Formula & Space group & System & Method & Remark & Result \\
\hline
CH3F on aluminum-terminated D0₂₃-structured ZrAl3(110) & - & - & detailed balance with unit sticking on optB88-vdW//rev-vdW-DF2 & the same calculation in rev-vdW-DF2 missed its lab check on binding energies & log10 of the desorption rate constant in s⁻¹ (200 °C) 11.7; log10 of the desorption rate constant in s⁻¹ (300 °C) 12.1; log10 of the desorption rate constant in s⁻¹ (400 °C) 12.3 \\
Ge-Ge bond oxidation of Ge(GeH3)3-GeH3 (germanium cluster model) by H2O2 with NH3 in aqueous solution & - & 3 extra explicit H2O, preassociated etchant at 1 mol/L, concerted oxidation & ωB97M-V/SMD//B3LYP-D4 & this method missed its lab check & electronic energy of the reactant complex relative to the separated reactants -33.5 kJ/mol; electronic energy of the product complex relative to the separated reactants -371.8 kJ/mol \\
non-crystalline Ga-Zn oxide of metal composition Ga:Zn = 1:1 & - & O atom (bonded to 1 Ga and 3 Zn; 3.89 Å from the defect) at interstitial H (charge +1; as a hydroxyl; nearest metals Zn at 2.2 Å, Ga at 2.3 Å, Zn at 2.4 Å, Zn at 2.6 Å and Ga at 2.6 Å) & HSE06 on r²SCAN geometries & such values missed their lab check; a learned potential made the glass & quadrupole coupling C_Q of ¹⁷O 3.02 MHz \\
diamond-cubic Ge & Fd-3m & N_Ge–O_i complex, at the measured lattice, charge 0, C1 symmetry, local vibrational mode: the 4th highest of 4 & r2SCAN & the cell may be too small & share of the mode's kinetic energy (on the defect's O) 0.54; share of the mode's kinetic energy (on a Ge 1.76 Å from the defect's O) 0.21; share of the mode's kinetic energy (on a Ge 1.80 Å from the defect's O) 0.21; share of the mode's kinetic energy (on the defect's N) 0.03; angle of the motion from a ⟨111⟩ direction (for the defect's O) 17 degrees \\